{"compound": "TiZr2Ga2", "space_group": "P4/mbm, tetragonal", "method": "PBEsol+DMFT", "long-time d-shell moment in the paramagnet (maximum over sites) [Bohr magnetons]": 0.717, "max. instantaneous d moment [Bohr magnetons]": 1.725, "effective mass enhancement": 1.382}